Simulation summary

Ca$_2$MgMoO$_6$ (space group #87); TPSS; calculated energy gap: 2.41 eV